Computed values

r²SCAN ΔSCF on r²SCAN+rVV10 geometries run on GaAs(110) (clean surface), P atom (bonded to 3 H, and to Ga of the surface) of intact adsorbed PH3, coverage 0.74 per nm² (remark: not checked against measurements) finished: ΔBE(P 2p3/2) vs. gas-phase PH₃ (reference P bonded to 3 H) = -0.62 eV, initial-state contribution to the phosphorus 2p3/2 chemical shift from phosphorus with 3 bonded hydrogen neighbours in PH₃ vapour = 1.95 eV, final-state contribution to the P 2p3/2 core-level shift relative to P bonded to 3 H in gas-phase PH₃ = -2.57 eV